[TASK] Si vacancy near the interface of Hf₀.₅Zr₀.₅O₂/SiO₂ on Si (001), 7.2 Å into the Si from interface 1, the upper (001) face of Si against SiO2, at a site bonded to 4 Si (remark: one site in one model; one charge is only metastable; a nearby site is lower; a lower state of another sort isn't counted; the same calculation in HSE06 missed its lab check): Et − Ev (+2/+1), Si = -0.41 eV
[DFT (r2SCAN)] interstitial H near the interface of Si4O5N2 on Si(001), 4.3 Å into the amorphous Si4O5N2 from interface 1, bonded to 1 N at charge +1, bonded to 1 Si at charge -1 (remark: one site in one model; one charge is only metastable; its depth differs with its charge; the same calculation in HSE06 missed its lab check): Et − Ev (+1/0), Si = 1.31 eV
[DFT (r2SCAN)] O vacancy near the interfaces of HfO₂ over SiO₂ on Si(001), 2.3 Å into the amorphous SiO2 from interface 3, the second interface of SiO2 with HfO2, at a site bonded to 2 Si (remark: one site in one model; one charge is only metastable; not converged with the cell's size; the same calculation in HSE06 missed its lab check): Et − Ev (+1/0), Si = -1.25 eV
[hybrid DFT (HSE06)] interstitial H near the interface of SiO₂ on Si(001) subjected to 1.5% biaxial tensile strain, 1.2 Å into the amorphous SiO2 from interface 1, bonded to 1 Si at charge +1, bonded to 1 H at charge -1 (remark: one site in one model; a metastable level; its rebonding leaves an atom further out short of a bond; the defect moves or rebonds away from this site; the H stays a proton, with its electrons on the stack's own atoms; not converged with the cell's size; its depth differs with its charge; this method missed its lab check): Et − Ev (0/-1), Si = 0.75 eV, trap level depth Ec − Et for the 0/-1 transition, relative to Ec of silicon = 0.13 eV, (0/-1) charge transition level above the a-SiO₂ VBM = 4.35 eV, EC − Et (0/-1, a-SiO₂) = 3.13 eV
[DFT (r2SCAN)] H-decorated P_Si near the (001) Si–HfO₂ interface, 8.5 Å into the Si from interface 1, the upper (001) face of Si against HfO2 (remark: one site in one model; the passivant doesn't stay bonded at the defect; the same calculation in HSE06 missed its lab check): Et − Ev (+2/0), Si = 0.04 eV
[TASK] near-interface Si vacancy in Si₂N₂O/Si(001), 9.0 Å into the Si from interface 2, at a site bonded to 4 Si (remark: one site in one model; the defect moves or rebonds away from this site; a broken-symmetry spin state; the same calculation in HSE06 missed its lab check): Et − Ev (0/-1), Si = 0.39 eV